crystal; space group; system; theory; result
TiZr2S5Se; Cm; -1.5% biaxial strain in the (001) plane; DFT-LDA; calculated minimum direct band gap 0.436 eV
CuLuO2; R-3m; ε = -2.4% along [1-100], all other strain components zero; HSE06 hybrid DFT; "calculated minimum direct band gap 4.112 eV; ΔE vs. the undeformed cell 6.074 meV/atom; axial stress under uniaxial loading (tensile positive) -5.007 GPa"
C4Cl3CoO4Ge; R3; -; rVV10; K_0 11 GPa
MnMg2Cl6; C2/m; spins antiparallel between neighbouring (110) planes; r2SCAN+rVV10; volume 22 Å3/atom
Al4NP2Sb; Pmm2; -; PET-MAD-S 1.6 (machine-learned potential); volume 19 Å3/atom
Cr3V3Ge2; R32; +1.6% (0001) biaxial strain; r2SCAN meta-GGA; "length of lattice vector a 6.650 Å; lattice constant c 7.932 Å; density 7.446 g/cm³; mean nearest-neighbour (NN) spacing 2.394 Å; min. Cr–1NN distance 2.331 Å; maximum first-shell bond length around chromium 2.908 Å"
GaAu2Sb2; Cmc2_1; -; HSE06 hybrid DFT; formation energy 0.0 eV atom⁻¹
ordered SrTe0.5Se0.5S; Pm; -; r2SCAN+D3(BJ); volume 28 Å3/atom